Calculated properties

clean Mo(110), surface Mo atom (bonded to 10 Mo, and to 3 C of the adsorbate; 0.1 Å above the adsorbate-free surface's top heavy atom) beside the adsorbed product of the step CoCp2 → Co(C5H5)* + C5H5*, coverage 0.89 per nm² by r²SCAN on r²SCAN+rVV10 geometries (remark: the product may have lower forms) => ground-state Bader charge of Mo 0.28 e, final-state partial charge on Mo from Bader analysis, including the charge of the core hole -0.17 e